Calculated properties

| compound | symmetry | system | theory | remark | ω_max(Γ) [cm-1] |
|---|---|---|---|---|---|
| cubic PdAl₂ | Fm3̄m | - | DFT-r2SCAN | without LO-TO splitting | 282 |
| orthorhombic InGa₂Al₂P₅ | Imm2 | - | PET-OMAD-S (machine-learned potential) | without LO-TO splitting | 438 |
| AlBN2 | P-4m2 | - | DFT-PBEsol | without LO-TO splitting | 1063 |
| rhombohedral LiAlC₂O₆ | R3̄ | - | PET-OMat-S (machine-learned potential) | without LO-TO splitting | 1412 |
| monoclinic LuBS₃ | C2/m | at the lattice parameters of LaBS₃ | DFT-PBEsol | without LO-TO splitting | 672 |
| rhombohedral NaRhF₆ | R3̄ | -2.4% (0001) biaxial strain, out-of-plane dimension fixed | DFT-PBEsol | without LO-TO splitting | 642 |
| orthorhombic Zr₄CN | Cmmm | - | HSEsol | without LO-TO splitting | 626 |
| tetragonal InSn | P4/mmm | uniaxial strain ∥ [100]: -2% | DFT-r2SCAN | doubtful: the k-mesh, or the interpolation on it, may be too coarse; without LO-TO splitting | 82 |
| Cr2Mn3Al | P4/mmm | -1.5% biaxial strain in the (001) plane | MACE-MPA-0 (machine-learned potential) | without LO-TO splitting | 278 |
| trigonal ordered Rb₀.₅Li₂.₅Bi | P3m1 | - | PBEsol+D3(BJ) | without LO-TO splitting | 454 |
| β-cobalt pyroarsenate | C2/m | P = 10 GPa | HISS | without LO-TO splitting | 1130 |
| Mg2LaHgP3 | P63/mmc | +2.4% uniaxial strain along [11-20] | optPBE-vdW | doubtful: differences from other cells or methods may come from unequal k-meshes, smearings or other settings; without LO-TO splitting | 382 |
| monoclinic Rb₂KTlI₄ | P2/m | uniaxial strain ∥ [100]: +2.4% | DFT-PBEsol | without LO-TO splitting | 108 |
| tetragonal CdZnGeSe₄ | I4̄ | uniaxial strain ∥ [100]: +1.2% | DFT-PBEsol | without LO-TO splitting | 275 |
| Ti5VAl2C4 | P3m1 | - | DFT-PBEsol | without LO-TO splitting | 681 |
| trigonal indium(I) selenide | P3̄m1 | -1.5% (112̄0) biaxial strain, out-of-plane dimension fixed | DFT-HSE06 | without LO-TO splitting | 125 |
| orthorhombic KNa₂AuSe₂ | Pnnm | - | WC | doubtful: it relaxed to a cell whose proportions differ from the given one's by over 8%; without LO-TO splitting | 237 |
| KLi2Bi | Pmmn | - | PET-OMAD-S+D3(BJ) (machine-learned potential) | without LO-TO splitting | 391 |
| MgCN2 | R-3m | - | DFT-PBEsol | without LO-TO splitting | 2145 |
| hexagonal Pt₂B | P6₃/mmc | (0001) biaxial strain, ε = +0.75% | DFT-r2SCAN | without LO-TO splitting | 497 |
| trigonal In₅AlP₄Sb₂ | P3m1 | uniaxial strain ∥ [11̄00]: -1.5% | SevenNet-l3i5 (machine-learned potential) | without LO-TO splitting | 408 |
| orthorhombic ordered Sc₀.₅In₀.₅N | Pmmn | - | DFT-PBEsol | without LO-TO splitting | 567 |
| trigonal Li₂BaSrSb₂ | P3̄m1 | - | DFT-r2SCAN | without LO-TO splitting | 345 |
| rhombohedral Pb₂SnCl₆ | R3̄m | - | vdW-DF3-opt1 | without LO-TO splitting | 201 |